DFT results

AlBiSbInO6 (R3), 2 GPa by DFT (r2SCAN) -> static dielectric constant 19.6
CdMgSSe (P3m1), biaxially strained by +3% in the (0001) plane by DFT (r2SCAN) -> static dielectric constant 8.3
Cd2GeO4 (C2/m) by DFT (r2SCAN) (remark: doubtful: two programs disagree under PBEsol) -> static dielectric constant 22.3
Zn3SbI3 (Pm) by DFT (PBEsol) (remark: doubtful) -> static dielectric constant 9.7
PtK2S2 (Cmc21), 3 GPa by DFT (r2SCAN) -> static dielectric constant 7.5
HgKCsTe (F-43m) by DFT (PBEsol) -> static dielectric constant 15.1
Mg2CdZnSe4 (Cm) by DFT (r2SCAN) -> static dielectric constant 8.1
Sc2Rb2F4Br3Cl (I4mm), biaxially strained by -4.5% in the (001) plane by DFT (PBEsol) -> static dielectric constant 9.1